Calculated properties

γ′-Cu3Al, (100) surface, 6.4 Å thick by PBE → density of electronic states g(E) within roughly 0.2 eV on either side of the Fermi level 0.437 states/eV per atom
strontium zinc nitride (SrZn2N2) (space group #10), (110) surface, 7.6 Å thick by vdW-DF → density of electronic states g(E) within roughly 0.2 eV on either side of the Fermi level 0.154 states/eV per atom
HfCd, (110) film, about 9 Å thick ({100} on the underlying cubic axes), with Tl for the outermost Cd by PBE → density of electronic states g(E) within roughly 0.2 eV on either side of the Fermi level 0.917 states/eV per atom
tungsten telluride (WTe2) (space group #31), 2D sheet, 2 monolayers by r2SCAN+rVV10 (remark: doubtful: the average over energy may be far from the value at the Fermi level itself, and can even change the other way) → density of electronic states g(E) within roughly 0.2 eV on either side of the Fermi level 0.156 states/eV per atom
gallium vanadium germanide (GaVGe2) (space group #156), (11-20) surface, 8.2 Å thick by PBE → density of electronic states g(E) within roughly 0.2 eV on either side of the Fermi level 0.445 states/eV per atom
TaW intermetallic (space group #65), (010) surface, 13.9 Å thick by RPBE → density of electronic states g(E) within roughly 0.2 eV on either side of the Fermi level 0.863 states/eV per atom
HfZrZn intermetallic (space group #107) by PBEsol → density of electronic states g(E) within roughly 0.2 eV on either side of the Fermi level 0.928 states/eV per atom, mean carrier speed at the Fermi energy 3.439 10⁵ m/s, shear modulus (VRH average) 46.66 GPa, Young's modulus E in the Hill approximation 123.0 GPa, elastic constant C11 163.1 GPa, elastic constant C12 77.27 GPa
thallium arsenide (TlAs) (space group #216), (110) surface, 13.5 Å thick by PBE → density of electronic states g(E) within roughly 0.2 eV on either side of the Fermi level 0.043 states/eV per atom
cobalt nickel silicide (CoNiSi2) (space group #31) by r2SCAN → density of electronic states g(E) within roughly 0.2 eV on either side of the Fermi level 0.315 states/eV per atom
hexagonal close-packed Ni, (0001) surface, 14.1 Å thick by PBEsol → density of electronic states g(E) within roughly 0.2 eV on either side of the Fermi level 1.995 states/eV per atom, spin polarisation of the electronic states near the Fermi level -82.90 %, largest single-site spin moment (m_max) 0.663 μ_B
W6Mo intermetallic (space group #12), (110) surface, 8.6 Å thick by revPBE → density of electronic states g(E) within roughly 0.2 eV on either side of the Fermi level 0.769 states/eV per atom
B2 AlRu (space group #221), (110) surface, 10.5 Å thick by LDA → density of electronic states g(E) within roughly 0.2 eV on either side of the Fermi level 0.932 states/eV per atom
CoCu2 intermetallic (space group #12), (100) surface, 18.4 Å thick by PBE → density of electronic states g(E) within roughly 0.2 eV on either side of the Fermi level 0.937 states/eV per atom, spin polarisation of the electronic states near the Fermi level -61.28 %, largest single-site spin moment (m_max) 1.548 μ_B
RuCoAl2 (space group P4/mmm), (110) surface, 8.2 Å film by RPBE → density of electronic states g(E) within roughly 0.2 eV on either side of the Fermi level 0.931 states/eV per atom
WPtPd intermetallic (space group #44), (100) surface, 4.1 Å thick by r2SCAN → density of electronic states g(E) within roughly 0.2 eV on either side of the Fermi level 0.890 states/eV per atom
NiFe intermetallic (space group #187), (11-20) surface, 7.4 Å thick by PBE → density of electronic states g(E) within roughly 0.2 eV on either side of the Fermi level 1.013 states/eV per atom, largest single-site spin moment (m_max) 3.046 μ_B